Simulation summary

Task: estimate the r²SCAN on HSE06 geometries result for an O self-interstitial next to an O self-interstitial in baddeleyite-type HfO2 (charge -1, spin 1/2, about C1 symmetry, nucleus: Hf with 8 O at 2.05 to 2.33 Å, 2.16 Å from the atom with the most spin) (remark: this charge is never the stable one; the isotropic part lacks core polarization).
Answer: Hf-177 isotropic HFCC -18.7 MHz and dipolar ¹⁷⁷Hf hyperfine coupling constant T (A∥ = a_iso + 2T) -0.60 MHz

Q: What does PBEsol on rescaled r²SCAN geometries give for an interstitial C atom in cubic V (No. 229) (C at the most stable site, with 6 V neighbors, diamond reference) (remark: the same calculation in r2SCAN missed its lab check on heats of solution; run without spin, though r2SCAN would give the crystal moments)?
A: The dissolution energy neglecting zero-point vibrations is -1.04 eV.

Task: estimate the optB88-vdW//rev-vdW-DF2 result for CCHCHCHCHC* dissociation to 2 CHCHC* on the Si termination of Mo3Si(110) (remark: the same calculation in rev-vdW-DF2 missed its lab check).
Answer: intrinsic activation energy of the surface step, from the adsorbed reactant 1.05 eV

Q: What does r²SCAN + spin-orbit coupling give for orthorhombic V3GeC (No. 63) (r2SCAN-optimized geometry with lattice parameters a < c < b)?
A: The ballistic conductance per unit area across the (111) plane is 0.434 ×10¹⁵ S/m².

Task: estimate the r²SCAN+rVV10 result for a perovskite (SrTiO3)_8 cell with La occupying 1 and Li occupying 1 of the Sr positions (lowest arrangement found, stress-free, space group Amm2, pseudocubic axes a ≤ b ≤ c) (remark: not checked against measurements; omits the quantum motion that keeps real SrTiO3 non-polar; includes local shifts around the defects).
Answer: mean Ti polar displacement along the a axis 0.000 Å, mean polar off-centring of titanium along the b axis 0.094 Å and average Ti polar off-centering along c 0.094 Å

Q: What does harmonic transition-state theory on r²SCAN+rVV10//rev-vdW-DF2 give for the reaction HCN* → CN* + H* on Si-terminated Mo5Si3(110) (remark: the same calculation in rev-vdW-DF2 missed its lab check on barriers; a much lower path may exist)?
A: The lg(k_fwd/s⁻¹) at 200 °C is 3.0, the lg(k_fwd/s⁻¹) at 300 °C is 4.9, the lg(k_fwd/s⁻¹) at 400 °C is 6.2, the log10 of the reverse rate constant in s⁻¹ at 300 °C, per site at unit coverages is 1.9 and the reactive sticking coefficient at 300 °C (log10) is 0.0.

Q: What does transition-state theory on optB88-vdW//r²SCAN+rVV10 give for the reaction GeCl4 → GeCl3* + Cl* (opening one of the surface's Si-O bonds) on a-SiO2 in the dried state (surface concentration of free OH: 1.4/nm²) with Si sites that are strained and exposed (cell footprint 1.45 nm², gas pressure set to 10 Pa) (remark: r2SCAN+rVV10 missed its lab check on sticking probabilities; one patch of a glass that a learned potential made; the product can fall back, so it assumes a further step that takes 1 s; the slab has a lower form; with estimated vibrations)?
A: The common logarithm of the net per-site reaction rate in s⁻¹ at 150 °C, competition from other reactions ignored is -1.4, the common logarithm of the net per-site reaction rate in s⁻¹ at 250 °C, competition from other reactions ignored is -3.6, the common logarithm of the net per-site reaction rate in s⁻¹ at 350 °C, competition from other reactions ignored is -5.1 and the common logarithm of the net per-site reaction rate in s⁻¹ at 450 °C, competition from other reactions ignored is -6.1.

Q: What does DFT-PBEsol give for monolayer GeS (SnS type) (at +4% strain along the armchair axis with the other axis held, in a form with no polar shift, on the polar form's lattice) (remark: not checked against measurements)?
A: The energy difference ΔE relative to the polar phase is 209.26 meV per 4-atom cell.

Q: What does ωB97M(2) with measured sublimation enthalpies and rev-vdW-DF2's formation energy of the solid give for the reaction Co(CO)4(g) + Si2H6(g) → CoSi2(s) + 4 CO(g) + 3 H2(g) (remark: the same calculation in ωB97M-V missed its lab check)?
A: The reaction enthalpy at 298 K is 0.97 eV.

Q: What does rev-vdW-DF2 give for an antiparallel bilayer of SnS2 on HfS2 in AbC BaC stacking (sites lettered from the bottom, anions in capitals, strained to a common lattice) (remark: not checked against measurements; sensitive to the choice of valence shells)?
A: The total energy relative to the AbC AcB stacking is 11.43 meV per unit cell and the van der Waals gap (distance between facing atomic planes) is 3.036 Å.

Q: What does hybrid DFT (HSE06) give for a Ga atom (bonded to 1 H at 1.57 Å, 1 O at 1.86 Å and 2 As at 2.48 to 2.59 Å; 0.5 Å into the In0.5Ga0.5As from the interface) in a stack of Al2O3 on the cation-terminated (001) face of In0.5Ga0.5As (remark: one small model of the interface; the alloy is an ordered stand-in)?
A: The gallium partial atomic charge (IAO scheme, ground state) is 0.48 e.

Task: estimate the PBEsol on HSE06 geometries result for an O-site vacancy in zircon (ZrSiO4) (charge -1, spin 1/2, about Cs symmetry, nucleus: O with 1 Si at 1.63 Å and 2 Zr at 2.14 to 2.26 Å, 3.98 Å from the atom with the most spin, mean of 2 alike) (remark: the sign means little, as η is near 1).
Answer: ¹⁷O quadrupolar coupling constant CQ -2.42 MHz